First-principles data

Q: What does LAK on r²SCAN geometries give for an O atom (bonded to 3 Ga at 1.84 to 1.86 Å) in low-density amorphous structure of InGaZnO4 at 5.53 grams per cubic centimetre (defect-free, melt-quenched sample 1) (remark: such values missed their lab check; a learned potential made the glass)?
A: The ¹⁷O NMR quadrupolar coupling parameter C_Q is 4.61 MHz.